Computed values

Task: estimate the LDA result for Zn7HgS8 (space group P3m1).
Answer: CBM effective mass 0.16 m₀

Task: estimate the r2SCAN result for an atomically thin sheet of ordered MoS1.5Te0.5 (-1.5% biaxial strain in its plane).
Answer: CBM effective mass 0.92 m₀

Q: What does GLLB-SC give for ilmenite-type zinc metastannate?
A: The CBM effective mass is 0.25 m₀.

Q: What does PBE give for ordered Ge0.25Si0.75O2 (space group Cmmm)?
A: The CBM effective mass is 0.43 m₀.

Task: estimate the LDA result for CsBaClBr2 (space group P4/mmm).
Answer: CBM effective mass 0.36 m₀

Q: What does r2SCAN give for Sn4Se5S3 (space group Cm) (+2% biaxial strain in the (010) plane)?
A: The CBM effective mass is 0.34 m₀.

Q: What does GLLB-SC give for SnHfO2S (space group P4/mmm)?
A: The CBM effective mass is 0.17 m₀.

Task: estimate the PBEsol result for SnC (space group P63mc).
Answer: CBM effective mass 0.08 m₀

Q: What does TPSS give for ordered Sn0.5Si0.5S2 (space group P2) (remark: doubtful)?
A: The CBM effective mass is 1.70 m₀.

Q: What does PW91 give for aluminum fluoride (space group Pm-3m)?
A: The CBM effective mass is 0.56 m₀.

Task: estimate the PBEsol result for Sc2GeSiO7 (space group Cm) (+2.4% biaxial strain in the (010) plane).
Answer: CBM effective mass 2.53 m₀

Task: estimate the LDA result for ordered Ge0.5Si2.5N4 (space group Pm).
Answer: CBM effective mass 0.50 m₀